DFT results

- amorphous oxide with a metal composition of In:Ga:Zn = 1:2:1, Zn atom (neighbours O at 1.92, 1.93, 1.94 and 1.99 Å; nearest metal Ga at 3.01 Å; 4.82 Å from the defect) at an O vacancy (charge +1; the missing O was bonded to 2 Ga and 1 Zn; nearest metals Zn at 1.8 Å, Ga at 1.9 Å, Ga at 2.3 Å, Ga at 2.9 Å and Ga at 3.6 Å): r2SCAN (remark: a learned potential made the glass; this form is never the stable one in HSE06) N_s↑ − N_s↓ in the atom's PAW sphere 0.003 electrons, p spin population ρ_p inside the atom's PAW sphere 0.003 electrons, d-projected spin population within the atomic PAW sphere 0.003 electrons
- 4H-SiC(0001), with one OH on each top Si atom, band of the torsion of OH bonded to Si (mixed with the motion of the slab's own bonds; 7 modes per cell), 1.0 nm² cell: rev-vdW-DF2 (remark: an idealized termination; less sure, as it couples to atoms that were held) intensity-weighted mean harmonic frequency 527 cm^-1
- ZrSi2 (zirconium disilicide) [Cmcm, No. 63], random distribution of Si on the Zr sublattice, concentration 9% on the zirconium sublattice, 2.9 per 100 sites overall: PBEsol (remark: many defects may have changed form on relaxing) closest Zr···Zr contact 3.51 Å, shortest Zr–Si distance 2.65 Å, closest Si···Si contact 2.33 Å
- hydrogenated amorphous silicon nitride (SiN:H) with 20% H (modelled as Si44N62H26), reaction Si-H + H2S → Si-SH + H2 of one molecule with one Si-H bond, at one 1.47 Å bond picked as typical, with the attacked Si bonded to 1 H and 3 N, and the leaving H to 1 Si: rev-vdW-DF2 on r²SCAN+rVV10 geometries (remark: barely checked against measurements; the glass is a bond-switching model; other bonds change too; probably about 0.2 eV too low, to judge by coupled cluster on molecules; leaves out any barrier to the bond's final parting) energy of the transition state with respect to the separated reactants (free molecule and glass) 2.02 eV, barrier to reaction from the molecule's energetically most favourable state beside the bond 1.61 eV
- the aqueous cleavage of the Si-N bond of Si(NH2)F2-NHSiH3 (a cluster model of silicon nitride) by HF2⁻, 3 further explicit waters, etchant at 1 mol/L, associative path: ωB97M-V/C-PCM//B3LYP-D4 (remark: this method missed its lab check; the change with temperature is unreliable; ωB97M-V's Si-N barriers are far below those from measured etch rates) log10 of the Eyring rate constant per bond (s⁻¹) at 80 °C and 1 M etchant 5.8
- amorphous oxide with a metal composition of In:Ga:Zn = 5:1:6, In atom (bonded to 5 O; to 6 O without the defect; 3.45 Å from the defect) at an O vacancy (charge 0; the missing O was bonded to 1 In, 1 Ga and 1 Zn; nearest metals Zn at 1.5 Å, Ga at 1.7 Å, In at 2.7 Å, Zn at 3.2 Å and Zn at 3.4 Å): LAK on r²SCAN geometries (remark: such values missed their lab check, which had only other elements; a learned potential made the glass; it may ionize in a larger cell; the sign means little, as η is near 1) C_Q(¹¹⁵In) 204 MHz
- CuS2 (copper disulfide) [Pnnm, No. 58]: RPBE + Boltzmann transport (remark: the same calculation in r2SCAN missed its lab check) λ_a at 295 K, electron mean free path from (ρλ)_a/ρ_ph,a 4.34 nm, electron mean free path λ along b at 295 K, from the ρλ product and the phonon-limited resistivity 4.46 nm, EMFP at 295 K, ∥ c (ρλ product / phonon-limited resistivity) 4.36 nm, current-weighted electron mean free path along the a axis at 295 K 4.59 nm, current-weighted electron MFP along b at 295 K 4.68 nm, current-weighted average electronic mean free path in the c direction at 295 K 4.72 nm
- the reaction SiH3Cl* → SiH3* + Cl* on Si-terminated hexagonal MoSi2(10-11): RPBE//rev-vdW-DF2 (remark: not checked against measurements) ΔE_rxn (species adsorbed separately) -0.57 eV